Computed values

a-In–Ga–Zn–O with cation ratio In:Ga:Zn = 3:1:1, Ga atom (with a share of the trapped electrons; neighbours O at 1.90, 1.91, 2.09 and 2.21 Å; nearest metal In at 2.65 Å; 1.59 Å from the defect) at an O vacancy (charge 0; the missing O was bonded to 1 In and 2 Ga; nearest metals In at 1.5 Å, Ga at 1.6 Å, Ga at 2.4 Å, Zn at 2.7 Å and In at 3.4 Å) by LAK ΔSCF on r²SCAN geometries (remark: not checked against measurements; a learned potential made the glass) -> Ga 2p XPS binding energy shift vs. the mean over Ga atoms in the defect-free film 0.12 eV
GaN (gallium nitride), lead substituting for gallium, charge +1, atom: Ga with 4 N at 1.93 to 1.96 Å, 3.3 Å from the defect by HSE06 ΔSCF on r²SCAN geometries (remark: such values missed their lab check, which had only other elements) -> Ga 2p core-level shift relative to the perfect crystal 0.44 eV
amorphous gallium zinc oxide with an atomic Ga:Zn ratio of 2:1, Ga atom (neighbours O at 1.81, 1.84, 1.87 and 1.89 Å; nearest metal Ga at 3.09 Å), pristine structure from quench run 7 by HSE06 ΔSCF on r²SCAN geometries (remark: not checked against measurements; a learned potential made the glass) -> Ga 2p XPS binding energy shift vs. the mean over Ga atoms in the defect-free film 0.03 eV
amorphous indium gallium oxide with an atomic In:Ga ratio of 1:5, Ga atom (with a share of the trapped electrons; neighbours O at 1.86, 1.90 and 1.96 Å; nearest metal Ga at 2.62 Å; 1.41 Å from the defect) at an O vacancy (charge 0; the missing O was bonded to 1 In and 2 Ga; nearest metals Ga at 1.3 Å, Ga at 1.4 Å, In at 2.6 Å, Ga at 3.3 Å and In at 3.7 Å) by HSE06 ΔSCF on r²SCAN geometries (remark: not checked against measurements; a learned potential made the glass) -> Ga 2p XPS binding energy shift vs. the mean over Ga atoms in the defect-free film -0.66 eV
a-In–Ga–Zn–O with cation ratio In:Ga:Zn = 2:3:1, Ga atom (neighbours O at 1.84, 1.90 and 1.91 Å; H at 1.53 Å; nearest metal Ga at 2.87 Å; 1.53 Å from the defect) at an O vacancy with one H 3.9 Å away (charge -1; as H on metal; the missing O was bonded to 1 In, 2 Ga and 1 Zn; the metals nearest to the vacant site are Zn at 1.5 Å, Ga at 1.8 Å, Ga at 2.1 Å, Zn at 2.6 Å and In at 3.6 Å) by HSE06 ΔSCF on r²SCAN geometries (remark: not checked against measurements; a learned potential made the glass; metals trap two of the electrons, and in HSE06 such forms are almost never as stable as charge +1; without the cell's charged background, about 0.2 eV higher per unit of positive charge) -> Ga 2p XPS binding energy shift vs. the mean over Ga atoms in the defect-free film -0.05 eV
SiO2 on the polar planes of GaN, Ga atom (bonded to 3 N at 1.86 to 1.91 Å; 1.3 Å from the defect's centre; 1.0 Å into the GaN from the interface at the Ga face (0001) of GaN) at a Ga dangling bond (backed by three N) with added Cl (charge +2; 0.1 Å into the amorphous SiO2 from the interface at the Ga face (0001) of GaN) in a stack by r²SCAN ΔSCF on HSE06 geometries (remark: atoms' shifts narrowly missed their lab check; one small model of the interface; the passivant doesn't stay bonded at the defect; the defect has rebonded away from its first site) -> Ga 2p CLS vs. the mean BE in the defect-free GaN interior 1.69 eV
GaP (gallium phosphide), antimony substituting for gallium, charge +2, atom: Ga with 4 P at 2.35 to 2.41 Å, 3.9 Å from the defect by r²SCAN ΔSCF (remark: such values missed their lab check, which had only other elements; one k-point can split like atoms by about 0.3 eV) -> Ga 2p core-level shift relative to the perfect crystal 0.64 eV, initial-state Ga 2p binding-energy shift with respect to the pristine crystal 0.66 eV, ΔEB(Ga 2p) due to final-state effects (vs. the pristine host) -0.02 eV
amorphous Ga-Zn oxide (Ga:Zn = 5:1), Ga atom (neighbours O at 1.82, 1.84 and 1.95 Å; H at 1.55 Å; nearest metal Ga at 3.12 Å; 1.55 Å from the defect) at an O vacancy holding one H (charge +1; as H on metal; the missing O was bonded to 3 Ga; nearest metals Ga at 1.8 Å, Ga at 2.1 Å, Ga at 2.9 Å, Ga at 3.1 Å and Ga at 3.7 Å) by r²SCAN ΔSCF (remark: not checked against measurements; a learned potential made the glass; includes a lasting rearrangement of the glass; without the cell's charged background, about 0.2 eV higher per unit of positive charge) -> Ga 2p XPS binding energy shift vs. the mean over Ga atoms in the defect-free film -0.19 eV